| compound | space group | case | theory | remark | result | measured |
|---|---|---|---|---|---|---|
| Ni2MnGa | I4/mmm | - | GGA-PBEsol | - | total magnetic moment per atom 1.0 μB/atom | Ni2MnGa (Fm-3m): saturation moment per atom = 1 μB (bulk samples) |
| BiGaO3 | Pcca | Zn substituting for Bi, 1 in 8 | HSE06 hybrid DFT | - | calculated largest E_g near the Fermi energy 2.862 eV; calculated HOMO-LUMO energy gap ΔE_HL 0.169 eV; total magnetic moment per cell 1 μB; largest atomic spin magnetic moment 0.188 μB | - |
| Ag2TeCl6 | R-3 | two-dimensional structure, 1-layer-thick film | rev-vdW-DF2 | - | E_vac − E_VBM 7.0 eV | - |
| Rb2AgCuBr4Cl2 | I4/mmm | neutral Cu-on-Ag antisite, 40-atom cell, from the pure elements | HSE06 hybrid DFT | doubtful: it includes the strain energy of another functional's geometry | formation energy -0.4 eV | - |
| MgHg3Te4 | R3m | (11-20) surface, 6.9 Å thick film | HSE06 hybrid DFT | - | calculated direct band gap 1.703 eV | - |
| Y2Ni3Cu | P63/mmc | neutral nickel vacancy defect, 36-site supercell, all Δμ = 0 relative to the elemental phases | vdW-DF2 | doubtful: it includes the strain energy of another functional's geometry | formation energy 1.7 eV | - |
| Zr2PtNi2 | P4/mbm | (100) surface, 6.9 Å thick film | HSE06 hybrid DFT | - | calculated E_g 0.0 eV | - |
| Bi2In2GaSbSe9 | Cm | - | PET-OMat-S+D3(BJ) (machine-learned potential) | - | volume per atom 26 Å³/atom | - |
| Ti3VWC5 | R3m | - | r2SCAN meta-GGA | - | a 3.037 Å; lattice parameter c 37.27 Å | - |
| SnGeSi4 | P-3m1 | substitutional gallium on the tin site, 1 out of 6 | r2SCAN meta-GGA | - | D(E) averaged from about 0.4 eV below to about 0.4 eV above E_F 0.074 states/eV per atom | - |
| Y4Zn3Sn | R-3m | - | GGA-PBEsol | - | frequency of the lowest Γ-point optical mode (negative values denote imaginary frequencies) 76.44 cm-1 | - |
| strontium selenite | P21/m | (100) surface, 4.2 Å thick film | HSE06 hybrid DFT | - | electron affinity 1.0 eV | - |
| Mg14InGa | P4/mmm | neutral nitrogen at an interstitial site, 64-site supercell, all Δμ = 0 relative to the elemental phases | r2SCAN meta-GGA | - | formation energy -1.5 eV | - |
| Tl5Br4I | I4/mmm | (110) surface, 10.0 Å thick film | GGA-PBEsol | - | specific surface energy 0.1 J/m² | - |
| LaNi3Zn2 | P6/mmm | neutral La vacancy, 36-atom cell | MS-B86bl | - | D(E) averaged from about 0.4 eV below to about 0.4 eV above E_F 0.520 states/eV per atom | - |
| Ba2WAlO6 | I4/mmm | neutral oxygen vacancy defect, 30-atom host supercell | r2SCAN meta-GGA | - | D(E) averaged from about 0.4 eV below to about 0.4 eV above E_F 0.476 states/eV per atom | - |
| Ir4Pt2AlCo5 | I4/mmm | - | PET-OMat-S (machine-learned potential) | - | bulk modulus K 160 GPa | - |
| Y5NiAu4 | P4/mmm | (110) surface, 7.5 Å thick film | GGA-PBEsol | - | D(E) averaged from about 0.2 eV below to about 0.2 eV above E_F 0.870 states/eV per atom | - |
| In3GaSe3S | Pm | - | rVV10 | - | bulk modulus K 29 GPa | - |
| indium(III) sulfide | R-3c | (11-20) surface, 9.9 Å thick film | HSE06 hybrid DFT | - | electron affinity 5.3 eV | - |
| Zr8NO2 | P-3m1 | (10-10) surface, 11.7 Å film | HSE03 | - | D(E) averaged from about 0.2 eV below to about 0.2 eV above E_F 0.723 states/eV per atom | - |
| RuPt | P4/mmm | (110) surface, 5.7 Å thick film | PBEsol+DMFT | - | calculated E_g 0.0 eV | - |
| LaAg3Al2 | P6/mmm | substitutional lead on the aluminum site, 1 out of 12 | r2SCAN meta-GGA | - | a 5.773 Å; lattice parameter c 4.288 Å; average distance from the dopant site to its 6 nearest neighbors 2.853 Å; volumetric strain based on volume per atom 1.935 % | - |
| Ta6W5Al | C2/m | neutral tantalum vacancy defect (next to 1 Al, 6 Ta and 7 W), 24-atom host supercell | r2SCAN meta-GGA | - | mean outward relaxation of the nearest neighbours around the defect -0.026 Å; greatest distance moved by any host atom 0.113 Å | - |